HfZrSiGeO8 (space group I-4m2) | HSE06 (remark: doubtful: it includes the strain energy of another functional's geometry) | ΔH_mix relative to HfZrSi2O8 (I-4m2) and HfZrGe2O8 (I-4m2): 6.003 meV per atom